DFT results

r2SCAN+D3(BJ)-ATM predicts that an ultrathin sheet of monoclinic Hf2Ti2VSe10 (C2/m) (layer count 1) has a work function of 5.80 eV.
DFT-r2SCAN gives B19′ TiPd(010) (slab thickness = 6.8 Å) a work function of 4.14 eV.
DFT-HSE06 predicts that tetragonal SrMg2PtSi(100) (I4mm) (slab thickness = 6.6 Å) has a work function of 3.41 eV.
SOGGA predicts that the (010) surface of Mn2Fe2Co (Fmmm) (7.9 Å film) has a work function of 4.92 eV.
DFT-HSE06 predicts that monoclinic Ca2Ir2GaAl(001) (C2/c) (slab thickness = 8.3 Å) has a work function of 3.49 eV.
DFT-r2SCAN gives the (010) surface of La4GeP2 (Cmcm) (13.7 Å film) a work function of 2.79 eV.
DFT-HSE06 gives trigonal Sc2CuGa3(11-20) (P3m1) (slab thickness = 8.4 Å) a work function of 4.24 eV.
HSE12s predicts that the (110) surface of TaNi4Al5 (P4/mmm) (8.0 Å film) has a work function of 4.64 eV.
HSE03+SOC gives the (110) surface of WMoAl2 (P4mm) (9.1 Å film) a work function of 4.49 eV.
HISS predicts that fcc ruthenium monohydride(110) (slab thickness = 7.0 Å) has a work function of 4.53 eV.
DFT-HSE06 gives a slab cut parallel to the (11-20) plane of MgIr2Zn6 (~7 Å slab cut parallel to {10-10} of the hexagonal parent structure, with Cd occupying the outermost Zn sites) a work function of 4.05 eV.
r2SCAN+SOC gives hexagonal Ti2Ta(10-11) (P6/mmm) (slab thickness = 9.1 Å) (remark: doubtful: a label or description may not fit the structure that was computed) a work function of 4.48 eV.